First-principles data

crystal, system, functional, Bader charge of the reacting W atom at the transition state [e], Bader charge of the reacting N atom at the transition state [e], Bader charge of the reacting Mo atom at the transition state [e], Bader charge of the reacting Cl atom at the transition state [e]
clean tungsten (110) surface, "reaction [C4H10N]* + MoCl5 → Cl* + [C4H10N]MoCl4* at a full inhibitor layer of butylamine (bound by BuNH2 → C4H10N* + ½ H2; 6.1 per nm²), less one molecule per cell,, 1.48 nm² supercell", r2SCAN+rVV10, 0.17, -1.26, 1.17, -0.64